| Compound | Symmetry | Method | Electron mean free path λ (300 K) [nm] |
|---|---|---|---|
| TaW2Ru | F-43m | DFT-r2SCAN | 3.242 |
| AuSb | P63/mmc | DFT-r2SCAN | 5.978 |
| Heusler ScAu2Al | - | DFT-r2SCAN | 2.826 |
| AlB2-type ZrB2 | - | DFT-r2SCAN | 46.86 |